BaCa3TiAs4 (space group P-43n) by r2SCAN meta-GGA → D_calc 3.96 g/cc, decomposition energy ΔE_d (compound minus competing phases) 25 meV per atom, energy of cohesion 4.02 eV per atom
orthorhombic SrCrCoPdP3 (space group Cmc21, #36) by r2SCAN meta-GGA → magnetic moment 0.42 μB/atom
rhombohedral Fe3Co2Al3 (space group R3m, #160) by r2SCAN meta-GGA → shear modulus G 84 GPa, E 216 GPa
rhombohedral Ra2Ba3Pb2Te4 (space group R-3m, #166) by optB86b-vdW → magnetic moment 0.00 μB/atom
rhombohedral As2TeSe2 (space group R-3m, #166) by rev-vdW-DF2 → D_calc 5.84 g/cc, decomposition energy ΔE_d (compound minus competing phases) 99 meV per atom, density of states at the Fermi level 0.06 per eV per atom
Fe2Co4AlSi (space group P4/mmm), (100) surface by r2SCAN meta-GGA → surface formation energy 2.53 J/m2
monoclinic MnHfN (space group P21/m, #11) by r2SCAN meta-GGA → site magnetic moment (max.) 3.21 μB, magnetisation μ_0M 0.00 T, magnitude of the spin polarisation of the Fermi-level density of states 0.00 %, min(E_non-FM) − E_FM -12 meV per magnetic atom
rhombohedral NiNbF8 (space group R3, #146) by r2SCAN+U+rVV10 → average volume per atom 12.4 A^3/atom